DFT results

compound & space group & case & functional & remark & surface energy [J/m2] \\
\hline
ordered In$_{0.9375}$Ga$_{0.0625}$Sb & No. 8 & (010) slab & r2SCAN+rVV10 & - & 0.5 \\
SbTe2 & P-3m1 & (10-11) surface & r2SCAN+rVV10 & perhaps lowered by a distortion & 0.3 \\
CuZnZrTe3 & C2/m & (40-1) surface & r2SCAN+rVV10 & perhaps lowered by a distortion & 0.3 \\
magnesium nickel carbide MgNi$_3$C & No. 221 & (100) slab, treated as non-magnetic & DFT-PBEsol & - & 1.8 \\
Ge$_2$TcSi$_{21}$O$_{48}$ & No. 1 & (011) slab & DFT-r2SCAN & - & 1.4 \\
Hf$_5$BN$_4$ & No. 87 & (110) slab & DFT-r2SCAN & - & 2.1 \\
silver tin arsenide AgSn$_2$As$_3$ & No. 9 & (021) slab & r2SCAN+rVV10 & - & 0.6 \\
In-Bi compound In$_5$Bi$_3$ & No. 140 & (213) slab & r2SCAN+rVV10 & - & 0.5 \\